First-principles data

Compound; Case; Method; Remark; Result
bare W(110); "MoF6 adsorbed on a full inhibitor layer of (dimethylamino)trimethylsilane (bound by SiMe3(NMe2) → SiC5H14N* + ½ H2; 2.0 per nm²), 1.48 nm² cell"; transition-state theory on r2SCAN+rVV10; "not checked against measurements; with estimated vibrations"; "k_B T² d ln k_des/dT for molecular desorption at 400 °C 2.51 eV; log10 of the pre-exponential factor for molecular desorption in s⁻¹ at 400 °C 16.6; log10(k_des/s⁻¹) for molecular desorption at 250 °C -7.6; log10(k_des/s⁻¹) for molecular desorption at 400 °C -2.2; log10(k_des/s⁻¹) for molecular desorption at 550 °C 1.2"
a-MoO3 surface (4.1 OH nm⁻²) representing the native oxide of molybdenum; "H2O adsorbed on a full inhibitor layer of 3-hexyne (bound by hexyne + H* → C6H11*; 2.7 per nm²), simulation cell cross-section 1.46 nm²"; transition-state theory on HSE06-D3(BJ)//r2SCAN+rVV10; "r2SCAN+rVV10 missed its lab check on layers' densities and losses; one patch of a glass that a learned potential made"; "k_B T² d ln k_des/dT for molecular desorption at 250 °C 0.64 eV; log10(k_des/s⁻¹) for molecular desorption at 150 °C 8.9; log10(k_des/s⁻¹) for molecular desorption at 250 °C 10.4; log10(k_des/s⁻¹) for molecular desorption at 350 °C 11.4; log10(k_des/s⁻¹) for molecular desorption at 450 °C 12.1"
amorphous SiO2 with 4.1 OH per nm²; "bis(ethylcyclopentadienyl)ruthenium adsorbed on a full inhibitor layer of (dimethylamino)dimethyl(3,3,3-trifluoropropyl)silane (bound by SiMe2(C2H4CF3)(NMe2) + H* → SiC5H10F3* + C2H7N; 2.1 per nm²), less one molecule per cell,, 1.45 nm² cell"; transition-state theory on HSE06-D3(BJ)//r2SCAN+rVV10; "not checked against measurements; one patch of a glass that a learned potential made; the slab has a lower form; with estimated vibrations"; "k_B T² d ln k_des/dT for molecular desorption at 250 °C 1.09 eV; log10(k_des/s⁻¹) for molecular desorption at 150 °C 5.3; log10(k_des/s⁻¹) for molecular desorption at 250 °C 7.8; log10(k_des/s⁻¹) for molecular desorption at 350 °C 9.4"
a-HfO2 with an OH site density of 6.7 sites/nm²; "(cyclopentadienyl)tris(dimethylamido)zirconium adsorbed on a full inhibitor layer of (dimethylamino)trimethylsilane (bound by SiMe3(NMe2) + H* → SiC3H9* + C2H7N; 2.5 per nm²), less one molecule per cell,, simulation cell cross-section 1.19 nm²"; transition-state theory on ωB97M-V//r2SCAN+rVV10; "not checked against measurements; one patch of a glass that a learned potential made; with estimated vibrations"; "k_B T² d ln k_des/dT for molecular desorption at 250 °C 1.18 eV; log10(k_des/s⁻¹) for molecular desorption at 150 °C 4.9; log10(k_des/s⁻¹) for molecular desorption at 250 °C 7.6; log10(k_des/s⁻¹) for molecular desorption at 350 °C 9.5"
clean TiN(100); "RuO4 adsorbed on a full inhibitor layer of diethyl sulfide (bound by Et2S → C2H5S* + C2H5*; 2.2 per nm²), simulation cell cross-section 1.78 nm²"; transition-state theory on r2SCAN+rVV10; "not checked against measurements; its electronic state is in doubt; with estimated vibrations"; "k_B T² d ln k_des/dT for molecular desorption at 250 °C 5.53 eV; log10 of the pre-exponential factor for molecular desorption in s⁻¹ at 250 °C 17.8; log10(k_des/s⁻¹) for molecular desorption at 150 °C -48.1; log10(k_des/s⁻¹) for molecular desorption at 250 °C -35.5; log10(k_des/s⁻¹) for molecular desorption at 350 °C -26.9"
Ru (0001), bare; "H2O adsorbed on a full inhibitor layer of pivalic acid (bound by tBuCOOH → C5H9O2* + ½ H2; 3.8 per nm²), simulation cell cross-section 1.57 nm²"; transition-state theory on r2SCAN+rVV10; this method missed its lab check on layers' densities and losses; "k_B T² d ln k_des/dT for molecular desorption at 250 °C 0.99 eV; log10 of the pre-exponential factor for molecular desorption in s⁻¹ at 250 °C 16.7; log10(k_des/s⁻¹) for molecular desorption at 150 °C 5.0; log10(k_des/s⁻¹) for molecular desorption at 250 °C 7.2; log10(k_des/s⁻¹) for molecular desorption at 350 °C 8.7; log10(k_des/s⁻¹) for molecular desorption at 450 °C 9.8"
amorphous Si3N4 with 4.3×10¹⁴ cm⁻² NH2 and 4.3×10¹⁴ cm⁻² NH; "bis(ethylcyclopentadienyl)ruthenium adsorbed on a full inhibitor layer of pinacolborane (bound by HBpin + H* → BC6H12O2* + H2; 1.7 per nm²), less one molecule per cell,, simulation cell cross-section 1.16 nm²"; transition-state theory on optB88-vdW//r2SCAN+rVV10; "not checked against measurements; one patch of a glass that a learned potential made; the slab has a lower form; with estimated vibrations"; "k_B T² d ln k_des/dT for molecular desorption at 250 °C 1.38 eV; log10(k_des/s⁻¹) for molecular desorption at 150 °C 1.8; log10(k_des/s⁻¹) for molecular desorption at 250 °C 5.0; log10(k_des/s⁻¹) for molecular desorption at 350 °C 7.1"
bare Mo(110); "MoF6 adsorbed on a full inhibitor layer of butanal (bound by butanal → C4H7O* + ½ H2; 5.9 per nm²), less one molecule per cell,, 1.54 nm² cell"; transition-state theory on optB88-vdW//r2SCAN+rVV10; "not checked against measurements; it binds more strongly between the inhibitors; the adsorbed precursor is ionized, so this holds only at about one per cell; with estimated vibrations"; "k_B T² d ln k_des/dT for molecular desorption at 400 °C 1.48 eV; log10(k_des/s⁻¹) for molecular desorption at 250 °C 1.0; log10(k_des/s⁻¹) for molecular desorption at 400 °C 4.2; log10(k_des/s⁻¹) for molecular desorption at 550 °C 6.2"
amorphous Al2O3 with 7.2 OH per nm²; "(cyclopentadienyl)indium adsorbed on a full inhibitor layer of aniline (bound by aniline + OH* → C6H6N* + H2O; 4.5 per nm²), less one molecule per cell,, 1.11 nm² cell"; transition-state theory on HSE06-D3(BJ)//r2SCAN+rVV10; "not checked against measurements; one patch of a glass that a learned potential made; the slab has a lower form; with estimated vibrations"; "k_B T² d ln k_des/dT for molecular desorption at 250 °C 0.37 eV; log10(k_des/s⁻¹) for molecular desorption at 150 °C 11.6; log10(k_des/s⁻¹) for molecular desorption at 250 °C 12.5; log10(k_des/s⁻¹) for molecular desorption at 350 °C 13.1"
Cu (100), bare; "MoCl5 adsorbed on a full inhibitor layer of butanethiol (bound by BuSH → C4H9S* + ½ H2; 5.9 per nm²), simulation cell cross-section 1.01 nm²"; transition-state theory on optB88-vdW//r2SCAN+rVV10; "not checked against measurements; each molecule is taken to wait as the bound ion; the adsorbed precursor is ionized, so this holds only at about one per cell; with estimated vibrations"; "k_B T² d ln k_des/dT for molecular desorption at 400 °C 1.16 eV; log10(k_des/s⁻¹) for molecular desorption at 250 °C 5.6; log10(k_des/s⁻¹) for molecular desorption at 400 °C 8.1; log10(k_des/s⁻¹) for molecular desorption at 550 °C 9.7"